{"compound": "tetragonal silver gallium aluminum sulfide Ag2GaAlS4", "space_group": "I-4, No. 82", "method": "GW (G0W0@r2SCAN)", "calculated minimum direct energy gap [eV]": 2.91, "Z factor at the valence band edge": 0.77, "Z factor at the conduction band edge": 0.81, "calculated electronic band gap Eg with SOC included [eV]": 2.90, "calculated direct band gap with SOC [eV]": 2.90}
{"compound": "KCN", "space_group": "R3m", "method": "DFT-HSE06", "calculated minimum direct energy gap [eV]": 7.25, "calculated electronic band gap Eg with SOC included [eV]": 6.71}
{"compound": "tetragonal K2NiWO2(PO4)2", "space_group": "P41212, No. 92", "method": "r2SCAN+U", "calculated minimum direct energy gap [eV]": 3.59, "calculated electronic band gap Eg with SOC included [eV]": 3.40}
{"compound": "monoclinic CHN5O3", "space_group": "Cc, No. 9", "method": "DFT-HSE06", "calculated minimum direct energy gap [eV]": 4.68, "calculated electronic band gap Eg with SOC included [eV]": 4.64}
{"compound": "monoclinic rubidium indium iodide Rb5InI6", "space_group": "C2/m, No. 12", "method": "DFT-HSE06", "calculated minimum direct energy gap [eV]": 4.12, "calculated electronic band gap Eg with SOC included [eV]": 4.02, "calculated direct band gap with SOC [eV]": 4.02}
{"compound": "CaCrO4", "space_group": "I41/a", "method": "DFT-r2SCAN", "calculated minimum direct energy gap [eV]": 2.51}
{"compound": "C12H20N6O2", "space_group": "P-1", "method": "DFT-HSE06", "calculated minimum direct energy gap [eV]": 5.64, "calculated electronic band gap Eg with SOC included [eV]": 5.59}
{"compound": "monoclinic Ce2VO2Se2", "space_group": "C2/m, No. 12", "method": "DFT-r2SCAN", "calculated minimum direct energy gap [eV]": 0.71}
{"compound": "CdGa2Se2S2", "space_group": "C2", "method": "DFT-HSE06", "calculated minimum direct energy gap [eV]": 2.79, "calculated electronic band gap Eg with SOC included [eV]": 2.73, "expt.": "CdGa2Se2S2 (phase not stated): band gap = 2.67 eV (300 K, direct, absorption)"}
{"compound": "monoclinic RbK(NO3)2", "space_group": "C2/c, No. 15", "method": "DFT-HSE06", "calculated minimum direct energy gap [eV]": 5.15, "calculated electronic band gap Eg with SOC included [eV]": 5.15}
{"compound": "tetragonal strontium calcium bismuth sulfide Sr2Ca2Bi2S", "space_group": "I4/mmm, No. 139", "method": "r2SCAN+rVV10", "calculated minimum direct energy gap [eV]": 1.25, "calculated electronic band gap Eg with SOC included [eV]": 0.62}
{"compound": "monoclinic copper beryllium fluoride CuBeF5", "space_group": "C2/c, No. 15", "method": "DFT-HSE06", "calculated minimum direct energy gap [eV]": 3.90}